PET-OMat-S (machine-learned potential) run on rhombohedral Ti₆HfCN₆ in R3m, rhombohedral finished: formation energy per atom = -1.65 eV/atom